Formula & Symmetry & Method & Result \\
\hline
La₈GeSe₇ & Fm3̄m, No. 225 & r²SCAN+rVV10 & mean Bader basin volume V_Bader of La 23.5 Å3; mean Bader basin volume V_Bader of Ge 35.4 Å3; mean Bader basin volume V_Bader of Se 33.1 Å3 \\
Ga₄NiHf & Cmcm, No. 63 & r2SCAN meta-GGA & mean Bader basin volume V_Bader of Hf 15.4 Å3; mean Bader basin volume V_Bader of Ni 13.8 Å3; mean Bader basin volume V_Bader of Ga 16.0 Å3 \\